At the LAK level, SiSn [R-3m] shows a volume of 28.3 Å³ per atom.
At the PBE level, Mg2ZrO4 [Fd-3m] shows an energy of formation of -2.99 eV per atom.
According to PET-OMAD-S+D3(BJ) (machine-learned potential), Ta3SbO10 [Pm] (remark: without LO-TO splitting) has a top optical phonon of 902 cm⁻¹.
At the PBE0@PBE level, a sheet of Bi4O3Se3 shows a theoretical smallest direct gap of 2.099 eV.
At the PBEsol level, SrZrO3 [Imma] shows a lowest optical phonon at the zone centre (negative if imaginary) of 69.64 cm⁻¹, a mean electronic relative permittivity of 4.666 and a long-wavelength refractive index (mean over directions) of 2.160.
According to PBEsol, Hg3PSb [Pmm2] has a volume of 26.9 Å³ per atom.
According to PBE, ScZnInO4 [R3m] has a lattice constant a of 3.437 Å, a lattice constant c of 26.86 Å, a density of 5.241 g/cm³, a mean distance to the nearest neighbour of 2.055 Å, a shortest distance from Zn to its first shell of neighbours of 1.997 Å and a longest distance from Zn to its first shell of neighbours of 2.064 Å.
At the MACE-MPA-0 (machine-learned potential) level, Nb3Mo3CuAl [R3] shows a shear modulus (Hill average) of 85.61 GPa, a Young's modulus (Hill average) of 222.4 GPa, an elastic constant C11 of 296.3 GPa, an elastic constant C12 of 123.2 GPa, an elastic constant C13 of 140.6 GPa and an elastic constant C33 of 260.7 GPa.